compound	space group	method	remark	result
BiIn2As	I-42d, No. 122	r2SCAN+rVV10	-	ρ_calc 6.54 g/cm³; E_compound − E_competing phases 20 meV per atom; energy of cohesion 2.91 eV/atom; density of states at the Fermi level 0.00 per eV per atom
WCu4Se5	C222_1, No. 20	r2SCAN+rVV10	-	ρ_calc 6.53 g/cm³; E_compound − E_competing phases 63 meV per atom; energy of cohesion 4.09 eV/atom
CaNaSb	F-43m, No. 216	HSE06	-	computed Eg^dir 2.47 eV
CdGe5Mo2O12	P312	r2SCAN+U	-	formation energy -1.70 eV/atom
Rb5K4Pt2C4I5	C2	r2SCAN+rVV10	-	formation energy -0.88 eV/atom
Nb2InSn	C2/m	r²SCAN	-	magnetic moment 0.00 μB/atom
Ba2OsC2	Pnnm	r²SCAN	-	magnetic moment 0.00 μB/atom
RuCu3O5	P4/nmm, No. 129	r²SCAN	-	maximum local magnetic moment 1.17 μB; μ0M 0.00 T; ferromagnetic stabilization energy relative to the lowest competing magnetic order -26 meV per magnetic atom
Cr2Sr3O7	I4/mmm, No. 139	r2SCAN+U	-	atomic volume 12.3 Å³ per atom
CoInTeO5	P21/c	r2SCAN+U+rVV10	-	formation energy -1.37 eV/atom
NiRuCl6	C2	r2SCAN+U+rVV10	-	shear modulus μ 12 GPa; modulus of elasticity in tension 31 GPa
Co2VO5	Pnnm	r2SCAN+U	not an altermagnet	current spin polarization along the optimal direction 0.00 %; largest altermagnetic band splitting 0.00 eV; average altermagnetic spin splitting 0.000 eV